Calculated properties

PBEsol ΔSCF on r2SCAN+rVV10 geometries run on 0.5 ML O(3-fold hollow)/W(110)-(2×1), S atom (in C2H5S; bonded to C, and to 3 W of the surface) of reacted EtSH (split into C2H5S (on W) and H (on W)), at a coverage of 0.88/nm² (remark: not checked against measurements; other products may be lower) finished: core-level S 2p3/2 binding-energy shift (relative to S bonded to H and C in gaseous EtSH, after adding the adsorbate-free surface's work function) = -1.45 eV
RPBE ΔSCF on r2SCAN+rVV10 geometries run on Ru(0001) surface with a 1/4 ML p(2×2) oxygen adlayer in hcp hollow sites, S atom (bonded to 2 O, and to 2 Ru of the surface) of intact adsorbed SO2, at a coverage of 0.99/nm² (remark: not checked against measurements) finished: core-level S 2p3/2 binding-energy shift (relative to S bonded to 2 O in gaseous SO2, after adding the adsorbate-free surface's work function) = -4.58 eV
HSE06 ΔSCF on r2SCAN+rVV10 geometries run on hydrogen-terminated silicon (111) with one hydrogen atom on each outermost silicon atom, S atom (bonded to 2 Si of the surface) of adsorbed atomic S, at a coverage of 0.87/nm² (remark: not checked against measurements; at best metastable, as a reacted form is lower; a bond of the surface opens) finished: core-level S 2p3/2 binding-energy shift (relative to S bonded to 2 H in gaseous H2S) = -3.94 eV
CCSD(T) with a fixed core hole on r2SCAN+rVV10 geometries run on gaseous dimethyl sulfide (Me2S), S atom (bonded to 2 C), isolated molecule finished: core-level S 2p3/2 binding-energy shift (relative to S bonded to 2 H in gaseous H2S) = -1.22 eV
RPBE ΔSCF on r2SCAN+rVV10 geometries run on bare Co(0001), S atom (bonded to 3 Co of the surface) of reacted SOCl2 (split into S (on Co), O (on Co) and 2 × Cl (on Co)), coverage 1.19 per nm² (remark: not checked against measurements; other products may be lower) finished: core-level S 2p3/2 binding-energy shift (relative to S bonded to O and 2 Cl in gaseous SOCl2, after adding the adsorbate-free surface's work function) = -8.35 eV
PBEsol ΔSCF on r2SCAN+rVV10 geometries run on bare monoclinic HfO2(-111), S atom (in CH3S; bonded to C, and to 2 Hf of the surface; accepting an H bond from O) of reacted MeSH (split into CH3S (on Hf) and H (on O)), coverage 0.76 per nm² (remark: not checked against measurements; other products may be lower) finished: core-level S 2p3/2 binding-energy shift (relative to S bonded to H and C in gaseous MeSH) = -2.58 eV
PBEsol ΔSCF on r2SCAN+rVV10 geometries run on clean (10-10) surface of wurtzite ZnO, S atom (in C2H5S; bonded to C, and to Zn of the surface; accepting an H bond from O) of reacted EtSH (split into C2H5S (on Zn) and H (on O)), at a coverage of 0.75/nm² (remark: not checked against measurements; other products may be lower) finished: core-level S 2p3/2 binding-energy shift (relative to S bonded to H and C in gaseous EtSH) = -2.42 eV